BiSb₃Te₄S₂ (space group Pm)
functional: r2SCAN+D3(BJ)
mean distance from Bi to its 6 nearest neighbours: 2.987 Å
mean distance from Sb to its 6 nearest neighbours: 2.953 Å

Mg5CdIr4Ag2 (space group I4/mmm)
functional: SevenNet-0 (machine-learned potential)
bulk modulus: 108 GPa

La₂PtZnN (space group P4/mmm)
functional: PBEsol
calculated band gap: 0.00 eV

AlNbO₄ (space group F4̄3m)
functional: PBE0-1/3
volume: 23.2 Å³ per atom